Computed values

[B1WC] Sb2Se2Te (space group R3m), +0.75% shear strain between [11-20] and [1-100]: computed smallest direct gap = 0.858 eV
[hybrid DFT (HSE06)] tetragonal MgSc₃Ni₂ (space group P4/mmm) (remark: doubtful: it includes the strain energy of another functional's geometry): formation energy = -0.38 eV per atom